First-principles data

CCHCHCC* dissociation to CHCHCC* + C* on β-Mo₂N(001) (Mo/N termination)
functional: r2SCAN+rVV10//rev-vdW-DF2
remark: not checked against measurements
reaction energy relative to isolated adsorbed species, without coadsorbate interactions: -0.61 eV

uncovered TiN(100) compared with amorphous SiO₂ having an OH density of 4.1 nm⁻², initial uptake of MoCl5 after the inhibitor 1-hexyne (100 Pa; a layer with a one-molecule gap in each cell wherever it stays), precursor at 10 Pa
functional: transition-state theory on rev-vdW-DF2//r2SCAN+rVV10 (no better than guessing on published processes)
remark: this method missed its lab check on sticking probabilities; first steps on ideal surfaces, not a film's selectivity; one patch of a glass that a learned potential made; the slab has a lower form; this approach missed its lab check on selectivity; uptake on SiO2 may be too low; uptake on TiN(100) is rough
decades of uptake selectivity, TiN(100) over SiO₂, at 250 °C: 1.8
decades of uptake selectivity, TiN(100) over SiO₂, at 400 °C: 2.5
decades of uptake selectivity, TiN(100) over SiO₂, at 550 °C: 2.8

Al₀.₆₇Sc₀.₃₃N (wurtzite), B content 8.33% of cation sites, (0001) film at -1% biaxial strain, one quasi-random Al28Sc16B4N48 cell, lowest unconstrained path found for polarization reversal in 48 formula units
functional: HSE06 on r2SCAN+rVV10 geometries
remark: not checked against measurements
ferroelectric switching energy barrier: 47.5 meV per formula unit

cubic In₂O₃, Zr-for-In substitution, charge +1, on the In site with 6 O at 2.13 to 2.23 Å
functional: r2SCAN meta-GGA
remark: such values missed their lab check, which had only other elements
initial-state chemical shift of the In 3d binding energy with respect to the defect-free host, averaged over 6 atoms located 3.4 Å from the center of the defect: 0.41 eV
In 3d binding energy shift relative to defect-free bulk in the initial-state approximation (single atom 3.9 Å from the defect centre): 0.32 eV